Computed values

cubic Rh7Au (Fm-3m) by PET-OMat-S (machine-learned potential) → average volume per atom 15 Å^3/atom
orthorhombic MnFe5PtCo (Amm2) by r2SCAN → N(E) within ~0.2 eV of E_F 0.396 states/eV per atom, spin polarisation of the electronic states near the Fermi level -32.65 %, maximum site-projected spin moment 3.262 Bohr magnetons
Sn3Si3N8 (Pm) by PBEsol → optical absorption threshold at 10 per micron 3.094 eV, reflectance (589 nm) 19.25 %, real part of the complex refractive index at 589 nm 2.561, extinction coefficient at 589 nm 0.075, real part of the complex refractive index at 193 nm 2.561, extinction coefficient at 193 nm 0.957
monoclinic As4Te5 (P21/m), P = 1 GPa by B3LYP → theoretical minimum vertical band gap 1.749 eV
Cs2CoSeSF (Cm), +2% uniaxial strain along [11-20], other dimensions held by r2SCAN → strain energy per atom 2.532 meV per atom, uniaxial stress (+ tensile, − compressive) 1.725 GPa
tetragonal Pd5AuSb (P4/mmm) by LDA → N(E) within ~0.2 eV of E_F 0.522 states/eV per atom
rhombohedral KLuO2 (R-3m) by r2SCAN → theoretical bandgap 4.3 eV
monoclinic Au4Ag2Bi3 (C2/m), at the lattice parameters of Au4Ag2In3 by HSE06 → theoretical bandgap 0.0 eV
orthorhombic SiS2 by TASK → optical absorption threshold at 10 per micron 5.600 eV, reflectance (589 nm) 10.45 %, real part of the complex refractive index at 589 nm 1.956, extinction coefficient at 589 nm 0.000, real part of the complex refractive index at 193 nm 2.650, extinction coefficient at 193 nm 0.265
V5Mo2 (I4/mmm) by r2SCAN+rVV10 → average volume per atom 14 Å^3/atom
WMn2 (Fd-3m) by PBEsol+DMFT → highest long-lived on-site d-electron moment in the paramagnetic (PM) phase 0.428 Bohr magnetons, largest unscreened (instantaneous) d-shell local moment 2.029 Bohr magnetons, mass enhancement factor 1.411
trigonal GeSi5 (P-3m1), -1% strain applied along the [0001] axis by r2SCAN → average volume per atom 20 Å^3/atom
V4GaC2As (P-6m2) by r2SCAN → average volume per atom 12 Å^3/atom
orthorhombic Bi2Te3 (Fdd2), ε_biax = -1% in the (100) plane by MVS → theoretical minimum vertical band gap 0.811 eV [observed: unstrained Bi2Te3 (R-3m): smallest direct gap = 0.18 eV]
CdBeSeTe (R3m) by PET-OMat-S+D3(BJ) (machine-learned potential) → softest optical mode frequency at q = 0 (negative if unstable) 40.04 cm-1
Zn3PbHg2S6 (P1) by r2SCAN → θ_D from the mean sound velocity 188.2 K